Calculations on a W atom (bonded to 4 N) of intact adsorbed W(NtBu)2(NMe2)2 on bare (111)-oriented copper surface (θ = 0.67 nm⁻²) with r²SCAN+rVV10 yield a d_min(W–N) of 1.76 angstrom, a W-N bond length (max) of 2.06 angstrom and a z − z(top heavy atom of the adsorbate-free surface) of 2.8 angstrom.